First-principles data

crystal; space group; method; ΔEf [eV/atom]
ZrGeTe3Se; No. 11; r2SCAN+rVV10; -0.67
NbSe3; P21/m; r2SCAN+rVV10; -0.77
Dy3Pt4Ga4; No. 71; DFT (r2SCAN); -1.06
SrHfSe3; No. 63; r2SCAN+rVV10; -1.87
IrSiP; Pmn21; vdW-DF3-opt2; -0.60
RbIBr2; I4/mcm; r2SCAN+rVV10; -1.01
LiRaCl3; R-3c; DFT (r2SCAN); -2.55
YNi2Be2C; No. 139; DFT (r2SCAN); -0.24
BaTi2Nb2O6; No. 123; r2SCAN+rVV10; -2.94
Cs2Mo3Te3; P-6m2; DFT-PBEsol; -0.50
CsSnI3; No. 127; DFT (r2SCAN); -1.06
Sb2TeSe2; No. 160; optB86b-vdW; -0.22
Ce5Ru3Al2; No. 199; DFT (r2SCAN); -0.49
Au2Be2Pb; No. 139; DFT (r2SCAN); -0.05
KCd2As2; No. 139; DFT-PBEsol; -0.25
Cd2P3I; No. 15; r2SCAN+rVV10; -0.33
BaGeTeO6; No. 149; DFT (r2SCAN); -1.96
MgCu2Sn; No. 225; DFT-PBE; -0.03
Sn2TeSe; P21/m; r2SCAN+rVV10; -0.36
LaMgAl; Imma; r2SCAN+rVV10; -0.35
Li5Hg3; No. 166; r2SCAN+rVV10; -0.34
LaThPt2Si2; No. 187; DFT-PBEsol; -1.13
Li2CaSiO4; No. 121; r2SCAN+rVV10; -2.95
GeNCl; No. 59; r2SCAN+D4; -0.34